Computed values

## amorphous SiO2 with 4.1 OH per 100 Å² of surface, reaction O-[C10H23Si]* + Hf(NMe2)4 → O-Hf(NMe2)3* + [C10H23Si]NMe2 (Hf(NMe2)4 = tetrakis(dimethylamido)hafnium) at a full inhibitor layer of (dimethylamino)dimethyl(octyl)silane (bound by SiMe2(nOct)(NMe2) + H* → SiC10H23* + C2H7N; 2.8 per nm²), less one molecule per cell,, 1.45 nm² slab cell, gas phase at 10 Pa
transition-state theory on rev-vdW-DF2//r2SCAN+rVV10 results
remark: not checked against measurements; a higher saddle may lie on the way; an unconfirmed saddle; one patch of a glass that a learned potential made; other bonds change too; the reference layer relaxed to a lower form; the separated products may be too high; the slab has a lower form; with estimated vibrations
log₁₀ of the net reaction rate per surface site (s⁻¹) at 150 °C, side reactions ignored: -28.6
log₁₀ of the net reaction rate per surface site (s⁻¹) at 250 °C, side reactions ignored: -24.3
log₁₀ of the net reaction rate per surface site (s⁻¹) at 350 °C, side reactions ignored: -21.4

## Mo (110), bare, reaction Al(iBu)3 → C12H26Al* + H* (by C-H scission; Al(iBu)3 = triisobutylaluminium) at a full inhibitor layer of butanethiol (bound by BuSH → C4H9S* + ½ H2; 5.9 per nm²), 1.54 nm² slab cell, gas phase at 10 Pa
transition-state theory on rev-vdW-DF2//r2SCAN+rVV10 results
remark: not checked against measurements; from a constrained structure, not a true saddle; the final products' energy is unknown; the inhibitors move aside, over an unknown barrier; with estimated vibrations
log₁₀ of the net reaction rate per surface site (s⁻¹) at 150 °C, side reactions ignored: -38.4
log₁₀ of the net reaction rate per surface site (s⁻¹) at 250 °C, side reactions ignored: -31.7
log₁₀ of the net reaction rate per surface site (s⁻¹) at 350 °C, side reactions ignored: -27.2

## TiN (100), bare, reaction [C2H5S]* + Ru(EtCp)2 → EtCp* + [C2H5S]Ru(EtCp) (Ru(EtCp)2 = bis(ethylcyclopentadienyl)ruthenium) at a full inhibitor layer of diethyl disulfide (bound by Et2S2 → 2 C2H5S*; 2.8 per nm²), 1.78 nm² slab cell, gas phase at 10 Pa
transition-state theory on r2SCAN+rVV10 results
remark: not checked against measurements; from a constrained structure, not a true saddle; its electronic state is in doubt; the final products' energy is unknown; with estimated vibrations
log₁₀ of the net reaction rate per surface site (s⁻¹) at 150 °C, side reactions ignored: -55.5
log₁₀ of the net reaction rate per surface site (s⁻¹) at 250 °C, side reactions ignored: -45.1
log₁₀ of the net reaction rate per surface site (s⁻¹) at 350 °C, side reactions ignored: -38.0

## W (110), bare, reaction [C4H9O3P]H* + MoF6 → [C4H9O3P]MoF5* + HF at a full inhibitor layer of butylphosphonic acid (bound by BuPO3H2 → PC4H10O3* + ½ H2; 5.4 per nm²), less one molecule per cell,, 1.48 nm² slab cell, gas phase at 10 Pa
transition-state theory on optB88-vdW//r2SCAN+rVV10 results
remark: not checked against measurements; a higher saddle may lie on the way; an unconfirmed saddle; the reference layer relaxed to a lower form; with estimated vibrations
log₁₀ of the net reaction rate per surface site (s⁻¹) at 250 °C, side reactions ignored: 3.8
log₁₀ of the net reaction rate per surface site (s⁻¹) at 400 °C, side reactions ignored: 4.1
log₁₀ of the net reaction rate per surface site (s⁻¹) at 550 °C, side reactions ignored: 4.1

## amorphous Al2O3 with 7.2 OH per nm², carrying the product of O-H* + Ru(C6H6)(chd) → O-Ru(C6H6)(chd·H)*, reaction Ru(C6H6)(chd·H)* + H2 → Ru(chd·H)(H2)* + C6H6 (with the co-reactant's H-H bond parted), 1.11 nm² cell, gas at 10 Pa
transition-state theory on ωB97M-V//r2SCAN+rVV10 results
remark: not checked against measurements; a higher saddle may lie on the way; a lower path may exist; one patch of a glass that a learned potential made; the slab has a lower form; with estimated vibrations
log₁₀ of the net reaction rate per surface site (s⁻¹) at 150 °C, side reactions ignored: -8.4
log₁₀ of the net reaction rate per surface site (s⁻¹) at 250 °C, side reactions ignored: -6.0
log₁₀ of the net reaction rate per surface site (s⁻¹) at 350 °C, side reactions ignored: -4.4
log₁₀ of the net reaction rate per surface site (s⁻¹) at 450 °C, side reactions ignored: -3.3

## bare Ru(0001), reaction Ru(tmm)(CO)3 → Ru(tmm)(CO)3* (between the inhibitors; Ru(tmm)(CO)3 = tricarbonyl(trimethylenemethane)ruthenium) at a full inhibitor layer of (dimethylamino)dimethyl(octyl)silane (bound by SiMe2(nOct)(NMe2) → SiC12H28N* + ½ H2; 1.9 per nm²), 1.57 nm² cell, gas at 10 Pa
transition-state theory on optB88-vdW//r2SCAN+rVV10 results
remark: not checked against measurements; from a constrained structure, not a true saddle; the top may be a constrained point on the way into the layer; with estimated vibrations
log₁₀ of the net reaction rate per surface site (s⁻¹) at 150 °C, side reactions ignored: 4.2
log₁₀ of the net reaction rate per surface site (s⁻¹) at 250 °C, side reactions ignored: 3.9
log₁₀ of the net reaction rate per surface site (s⁻¹) at 350 °C, side reactions ignored: 3.2

## bare Cu(111), reaction [C6H6N]* + AlEt3 → Et* + [C6H6N]AlEt2 (AlEt3 = triethylaluminium) at a full inhibitor layer of aniline (bound by aniline → C6H6N* + ½ H2; 5.4 per nm²), less one molecule per cell,, 1.48 nm² cell, gas at 10 Pa
transition-state theory on r2SCAN+rVV10 results
remark: not checked against measurements; a lower path may exist; from a constrained structure, not a true saddle; the final products' energy is unknown; with estimated vibrations
log₁₀ of the net reaction rate per surface site (s⁻¹) at 150 °C, side reactions ignored: -23.2
log₁₀ of the net reaction rate per surface site (s⁻¹) at 250 °C, side reactions ignored: -19.1
log₁₀ of the net reaction rate per surface site (s⁻¹) at 350 °C, side reactions ignored: -16.3

## bare amorphous HfO2 substrate, reaction RuCp2 → Ru(C5H5)* + C5H5* (RuCp2 = bis(cyclopentadienyl)ruthenium), 1.19 nm² slab cell, gas phase at 10 Pa
transition-state theory on HSE06-D3(BJ)//r2SCAN+rVV10 results
remark: r2SCAN+rVV10 missed its lab check on sticking probabilities; an approximate top, which may be no true saddle; one patch of a glass that a learned potential made; the product can fall back, so it assumes a further step that takes 1 s
log₁₀ of the net reaction rate per surface site (s⁻¹) at 150 °C, side reactions ignored: -7.4
log₁₀ of the net reaction rate per surface site (s⁻¹) at 250 °C, side reactions ignored: -4.8
log₁₀ of the net reaction rate per surface site (s⁻¹) at 350 °C, side reactions ignored: -5.6
log₁₀ of the net reaction rate per surface site (s⁻¹) at 450 °C, side reactions ignored: -6.6

## amorphous MoO3 with 4.1 × 10¹⁴ OH/cm² (model of Mo native oxide), reaction Hf(NMe2)4 → Hf(NMe2)3* + NMe2* (Hf(NMe2)4 = tetrakis(dimethylamido)hafnium) at a full inhibitor layer of 3-hexyne (bound by hexyne + H* → C6H11*; 2.7 per nm²), less one molecule per cell,, 1.46 nm² slab cell, gas phase at 10 Pa
transition-state theory on HSE06-D3(BJ)//r2SCAN+rVV10 results
remark: not checked against measurements; a surface atom is drawn up, over an unknown barrier; from a constrained structure, not a true saddle; one patch of a glass that a learned potential made; the product can fall back, so it assumes a further step that takes 1 s; with estimated vibrations
log₁₀ of the net reaction rate per surface site (s⁻¹) at 150 °C, side reactions ignored: -0.2
log₁₀ of the net reaction rate per surface site (s⁻¹) at 250 °C, side reactions ignored: -3.2
log₁₀ of the net reaction rate per surface site (s⁻¹) at 350 °C, side reactions ignored: -5.2

## amorphous Si3N4 surface with 4.3 NH2 nm⁻² and 4.3 NH nm⁻², reaction N-H* + HfCl4 → N-HfCl3* + HCl at a full inhibitor layer of phenol (bound by phenol → C6H5O* + H*; 1.7 per nm²), 1.16 nm² slab cell, gas phase at 10 Pa
transition-state theory on rev-vdW-DF2//r2SCAN+rVV10 results
remark: not checked against measurements; its edge-sharing tetrahedra may be unusually reactive; one patch of a glass that a learned potential made; the slab has a lower form; with estimated vibrations
log₁₀ of the net reaction rate per surface site (s⁻¹) at 150 °C, side reactions ignored: 4.1
log₁₀ of the net reaction rate per surface site (s⁻¹) at 250 °C, side reactions ignored: 4.1
log₁₀ of the net reaction rate per surface site (s⁻¹) at 350 °C, side reactions ignored: 4.1

## hydroxylated wurtzite ZnO(0001) (5.6 bridging OH/nm²), reaction O-[C3H9Si]* + Ru(EtCp)2 → O-Ru(EtCp)* + [C3H9Si]EtCp (Ru(EtCp)2 = bis(ethylcyclopentadienyl)ruthenium) at a full inhibitor layer of (dimethylamino)trimethylsilane (bound by SiMe3(NMe2) + H* → SiC3H9* + C2H7N; 2.8 per nm²), 1.44 nm² slab cell, gas phase at 10 Pa
transition-state theory on rev-vdW-DF2//r2SCAN+rVV10 results
remark: not checked against measurements; from a constrained structure, not a true saddle; the final products' energy is unknown; the polar slab has an unscreened field; with estimated vibrations
log₁₀ of the net reaction rate per surface site (s⁻¹) at 150 °C, side reactions ignored: -67.1
log₁₀ of the net reaction rate per surface site (s⁻¹) at 250 °C, side reactions ignored: -54.4
log₁₀ of the net reaction rate per surface site (s⁻¹) at 350 °C, side reactions ignored: -45.8